DFT results

Task: estimate the LAK on r2SCAN geometries result for a Ga atom (bonded to 4 O at 1.78 to 1.93 Å) in a-In-Ga-O (cation ratio In:Ga = 1:2) (defect-free, quenched sample 6) (remark: such values missed their lab check; a learned potential made the glass).
Answer: ⁷¹Ga quadrupole coupling C_Q (eQV_zz/h) 18.4 MHz

Task: estimate the r2SCAN+rVV10 result for zinc blende Al0.67Sc0.33N with Zn on 8.33% of the cation sites and Ti on 8.33% of the cation sites (stress-free, one quasi-random Al24Sc16Ti4Zn4N48 cell) (remark: not checked against measurements).
Answer: ΔE vs. wurtzite (B4) 103.6 meV per formula unit

Task: estimate the HSE06 result for V_O–N complex near the a-SiO2/a-InGaZnO4 interface (3.3 Å into the amorphous InGaZnO4 from interface 1) (remark: one site in one model; the passivant doesn't stay bonded at the defect).
Answer: IAO atomic charge of N for the defect in charge state +4 0.13 e

Q: What does HSE06 give for a defect pair of a substitutional B impurity at the Si site and a substitutional P impurity at the Si site in tetragonal HfO4Si in I41/amd, #141 (charge -1, spin 1/2, about C1 symmetry, nucleus: O with 1 P at 1.68 Å and 2 Hf at 2.11 to 2.14 Å, 1.68 Å from the atom with the most spin) (remark: this charge is never the stable one)?
A: The isotropic hyperfine parameter a for ¹⁷O is -149 MHz, the electron–nuclear dipolar coupling constant T for ¹⁷O (A∥ = A_iso + 2T) is -26.7 MHz, the ¹⁷O C_Q is -4.31 MHz, the quadrupole asymmetry parameter is 0.66, the spin density integrated over the atom's Voronoi cell is 0.169 electrons and the net s-electron spin within the atom's projector augmented-wave sphere is 0.016 electrons.

Task: estimate the DD-r2SCAN result for a defect pair of a lattice vacancy and the H interstitial in diamond (C) (net spin 0 μB at charge +1 and 1 μB at charge 0) (remark: may be a broken-symmetry spin state).
Answer: mass-weighted atomic displacement between the relaxed +1 and 0 charge states 0.32 amu^½ Å and largest atomic displacement between the +1 and 0 charge states 0.05 angstrom

Task: estimate the harmonic transition-state theory on rev-vdW-DF2 result for the reaction Sc(cyclo[CCHCHCHCH])Cp2* → ScCp2* + cyclo[CCHCHCHCH]* on Sc/Si-terminated ScSi(010) (axes c < a < b) (remark: this method missed its lab check on barriers; an adsorbate's ring lies on the surface, and has nearly left its metal; the saddle has no imaginary mode on a rigid slab; the barrier may be too low, as DFT didn't follow the whole path).
Answer: log10 of the forward rate constant in s⁻¹ at 200 °C 2.9, log10 of the forward rate constant in s⁻¹ at 300 °C 4.6 and log10 of the forward rate constant in s⁻¹ at 400 °C 5.9

Task: estimate the DD-r2SCAN result for a substitutional Ir impurity at the Sn site in rutile O2Sn (net spin 1 μB at charge +2 and 2 μB at charge +1) (remark: such barriers missed their lab check, and real ones can be far lower).
Answer: classical electron-capture energy barrier from the crossing of the configuration-coordinate curves, initial charge +2 1.86 eV, Marcus electron-capture barrier, q = +2 2.38 eV, classical barrier for hole capture at charge state +1 (configuration-coordinate diagram) 0.01 eV and hole capture barrier from Marcus theory (initial charge state +1) 0.01 eV

Q: What does rev-vdW-DF2//r2SCAN+rVV10 give for the ligand transfer F* + HfCl4 → Cl* + HfFCl3, which hands Cl to a top Zn atom (originally bonded to 4 F and 1 O) on fluorinated hexagonal wurtzite (P6_3mc) ZnO(10-10) with 11.9 F/nm² (1.34 nm² cell) (remark: r2SCAN+rVV10 missed its lab check on barriers; a higher saddle may lie on the way; a more strongly bound state lies off this path; the saddle may be that of another motion; the surface is metastable, as it has a lower form)?
A: The overall activation barrier including product desorption (maximum energy increase from any state to a subsequent one) is 0.89 eV.